Computed values

crystal  space group  case  method  remark  result
Pd2TeSe3  No. 4  -1.5% biaxial strain in the (010) plane  MACE-MPA-0 (machine-learned potential)  -  strain energy Es 2.433 meV atom⁻¹; ⟨σ∥⟩ (tension positive) -1.185 GPa
W4S7Te  No. 156  +1.5% uniaxial strain along [11-20]  PBE+D3(BJ)  -  strain energy Es 2.719 meV atom⁻¹; σ (uniaxial, tension positive) 3.233 GPa
LaHg2  No. 191  -2% biaxial strain in the (0001) plane  DFT (PBEsol)  doubtful  strain energy Es 7.472 meV atom⁻¹
LaPtInSi2  No. 25  -1% uniaxial strain along [100]  PET-OMat-S (machine-learned potential)  -  strain energy Es 0.566 meV atom⁻¹; σ (uniaxial, tension positive) -0.914 GPa
SnSiO4  No. 3  -4.5% uniaxial strain along [010], other dimensions held  PET-OMAD-S+D3(BJ) (machine-learned potential)  -  strain energy Es 3.187 meV atom⁻¹; σ (uniaxial, tension positive) -1.756 GPa
Mg7Ti  P-6m2  +1.5% biaxial strain in the (0001) plane  EAM (force field)  -  strain energy Es 2.790 meV atom⁻¹; ⟨σ∥⟩ (tension positive) 1.310 GPa
α-aluminium arsenate  -  +1.6% uniaxial strain along [0001], other dimensions held  PET-OMat-S (machine-learned potential)  -  strain energy Es 0.954 meV atom⁻¹; σ (uniaxial, tension positive) 1.275 GPa
HfSiC2  P63mc  +1.5% biaxial strain in the (0001) plane, other dimensions held  DFT-LDA  -  strain energy Es 7.034 meV atom⁻¹; ⟨σ∥⟩ (tension positive) 5.794 GPa
MoSSe  P-6m2  +3% biaxial strain in the (0001) plane  DFT-LDA  -  strain energy Es 24.61 meV atom⁻¹; ⟨σ∥⟩ (tension positive) 7.204 GPa
AlGa3N2P2  No. 156  +0.8% biaxial strain in the (0001) plane  DFT-LDA  doubtful: it includes the strain energy of another functional's geometry  strain energy Es 4.212 meV atom⁻¹
TiRuO3  No. 161  +1% uniaxial strain along [0001]  DFT (PBEsol)  -  strain energy Es 0.584 meV atom⁻¹; σ (uniaxial, tension positive) 1.911 GPa
orthorhombic monostrontium ruthenate  -  +2.4% biaxial strain in the (100) plane  PET-OMat-S (machine-learned potential)  -  strain energy Es 11.47 meV atom⁻¹; ⟨σ∥⟩ (tension positive) 5.918 GPa
MgZn5O6  No. 164  -3% uniaxial strain along [11-20]  DFT (PBE)  -  strain energy Es 5.962 meV atom⁻¹; σ (uniaxial, tension positive) -6.323 GPa
Ru2PtAg  P3m1  +3% biaxial strain in the (0001) plane, other dimensions held  r2SCAN meta-GGA  doubtful  strain energy Es 43.62 meV atom⁻¹
Sn4S7Se  No. 156  +2.4% biaxial strain in the (0001) plane  PET-MAD-S 1.6+D3(BJ) (machine-learned potential)  -  strain energy Es 12.81 meV atom⁻¹; ⟨σ∥⟩ (tension positive) 3.548 GPa
hcp Re  P63/mmc  +3% biaxial strain in the (11-20) plane, other dimensions held  PET-OMat-S (machine-learned potential)  -  strain energy Es 62.71 meV atom⁻¹; ⟨σ∥⟩ (tension positive) 20.23 GPa
indium(III) nitride  -  -1.5% biaxial strain in the (10-10) plane  AM05  -  strain energy Es 4.360 meV atom⁻¹; ⟨σ∥⟩ (tension positive) -2.939 GPa
silver chromium diselenide  No. 160  -0.5% biaxial strain in the (0001) plane  CHGNet 0.3.0 (machine-learned potential)  -  strain energy Es 0.103 meV atom⁻¹; ⟨σ∥⟩ (tension positive) -0.153 GPa
antimony(III) sulfide  No. 166  +1.5% biaxial strain in the (0001) plane  DFT-LDA  -  strain energy Es 3.491 meV atom⁻¹; ⟨σ∥⟩ (tension positive) 1.593 GPa
zinc-blende germanium carbide  No. 216  -2% biaxial strain in the (001) plane  DFT (PBE)  -  strain energy Es 11.13 meV atom⁻¹; ⟨σ∥⟩ (tension positive) -7.441 GPa
GeSi3O8  P3  +2.4% biaxial strain in the (0001) plane  AM05  -  strain energy Es 4.018 meV atom⁻¹; ⟨σ∥⟩ (tension positive) 1.678 GPa
MoFe2B4  Immm  +2.25% biaxial strain in the (100) plane  PET-OMat-S (machine-learned potential)  -  strain energy Es 14.60 meV atom⁻¹; ⟨σ∥⟩ (tension positive) 11.75 GPa
Th2Zn17-type Th2Co17  -  +3% uniaxial strain along [11-20]  CHGNet 0.3.0 (machine-learned potential)  -  strain energy Es 4.227 meV atom⁻¹; σ (uniaxial, tension positive) 3.493 GPa
nickel trialuminide  No. 166  +1.5% uniaxial strain along [0001]  EAM (force field)  -  strain energy Es 1.392 meV atom⁻¹; σ (uniaxial, tension positive) 2.040 GPa